Calculated properties

| compound | space group | case | functional | lowest ω_opt(Γ) (< 0 if imaginary) [cm⁻¹] |
|---|---|---|---|---|
| beta-HgS | F-43m | +0.5% uniaxial strain along [001] | r²SCAN | 157.0 |